{"formula": "ScSnO2 (scandium tin oxide)", "sg": "R-3m", "xc": "r2SCAN+rVV10", "density [g cm⁻³]": 5.51, "E_compound − E_competing phases [meV atom⁻¹]": 115, "cohesive energy [eV atom⁻¹]": 6.04, "total density of states (TDOS) at EF [per eV per atom]": 0.11}
{"formula": "RbIn3O5 (rubidium indium oxide)", "sg": "Pnma", "xc": "r2SCAN", "enthalpy of formation [eV atom⁻¹]": -1.8}